Calculations on Nb with BLYP yield a near-Fermi-level density of states (DOS, window half-width ≈ 0.2 eV) of 1.655 states/eV per atom and an average Fermi velocity of 5.191 10⁵ m/s.
Calculations on PtPdNi2 (I-4m2) with LDA yield a near-Fermi-level density of states (DOS, window half-width ≈ 0.2 eV) of 1.582 states/eV per atom, an average Fermi velocity of 2.455 10⁵ m/s, a spin polarization P close to the Fermi level of -61.37 % and a maximum spin magnetic moment on a single atom of 0.725 μ_B.
Calculations on PtNi3Al4 (R3) (under uniaxial strain of -1% in the [0001] direction) with AM05 (remark: doubtful) yield a near-Fermi-level density of states (DOS, window half-width ≈ 0.2 eV) of 0.254 states/eV per atom.
With PW91, we obtain for C15 CaAl2 (Fd-3m) a near-Fermi-level density of states (DOS, window half-width ≈ 0.2 eV) of 0.454 states/eV per atom.
With WC, we obtain for rutile IrO2 (under uniaxial strain of +2% in the [001] direction) a near-Fermi-level density of states (DOS, window half-width ≈ 0.2 eV) of 0.481 states/eV per atom.
With rev-vdW-DF2, we obtain for Si5Ge4Sn (R3m) (+1.6% biaxial strain in the (0001) plane, other dimensions held) a near-Fermi-level density of states (DOS, window half-width ≈ 0.2 eV) of 0.053 states/eV per atom.
Calculations on ZrNb2N3 (P-3m1) with r2SCAN yield a near-Fermi-level density of states (DOS, window half-width ≈ 0.2 eV) of 0.410 states/eV per atom.
With PBE, we obtain for TiW (Cmmm) (under biaxial strain of +1.6% in the (010) plane) a near-Fermi-level density of states (DOS, window half-width ≈ 0.2 eV) of 1.456 states/eV per atom, an average Fermi velocity of 3.831 10⁵ m/s, a strain energy of 7.099 meV atom⁻¹ and an average in-plane stress (σxx + σyy)/2 (tensile > 0) of 4.605 GPa.
Calculations on Ta3W2Ru5 (P2/m) (under biaxial strain of -2% in the (001) plane) with PBE yield a near-Fermi-level density of states (DOS, window half-width ≈ 0.2 eV) of 0.645 states/eV per atom and an average in-plane stress (σxx + σyy)/2 (tensile > 0) of -7.569 GPa.
With WC, we obtain for B1 InN a near-Fermi-level density of states (DOS, window half-width ≈ 0.2 eV) of 0.029 states/eV per atom, a shear modulus (VRH average) of 103.0 GPa, an E_Hill of 256.4 GPa, an elastic tensor component C11 of 279.8 GPa, an elastic tensor component C12 of 111.3 GPa and an elastic tensor component C44 of 117.8 GPa.
Calculations on a 2D form of PdNb2S6 (-1% in-plane biaxial strain) with rev-vdW-DF2 yield a near-Fermi-level density of states (DOS, window half-width ≈ 0.2 eV) of 0.161 states/eV per atom, a strain energy of 2.432 meV atom⁻¹ and a mean in-plane 2D stress (positive = tensile) of -1.181 N/m.
With PBEsol, we obtain for CoCu3 (Pm-3m) a near-Fermi-level density of states (DOS, window half-width ≈ 0.2 eV) of 1.028 states/eV per atom, an average Fermi velocity of 2.234 10⁵ m/s, a spin polarization P close to the Fermi level of -71.75 % and a maximum spin magnetic moment on a single atom of 1.366 μ_B.
With PBE, we obtain for TiWRu2 (P4/mmm) (under biaxial strain of -3% in the (001) plane) a near-Fermi-level density of states (DOS, window half-width ≈ 0.2 eV) of 0.665 states/eV per atom and an average Fermi velocity of 5.096 10⁵ m/s.
With PBEsol, we obtain for IrNi2Si6 (I4/mmm) (under 4.5 GPa pressure) a near-Fermi-level density of states (DOS, window half-width ≈ 0.2 eV) of 0.176 states/eV per atom.
With PBE, we obtain for NbReB (Fmmm) a near-Fermi-level density of states (DOS, window half-width ≈ 0.2 eV) of 0.675 states/eV per atom.
With PBE, we obtain for MnO (P42/mmc) (remark: not the ground state) a near-Fermi-level density of states (DOS, window half-width ≈ 0.2 eV) of 0.494 states/eV per atom, an average Fermi velocity of 2.789 10⁵ m/s, a spin polarization P close to the Fermi level of -7.45 % and a maximum spin magnetic moment on a single atom of 2.768 μ_B. In experiments on MnO (Fm-3m), the ordered moment is 4.892 μB (for Mn, bulk).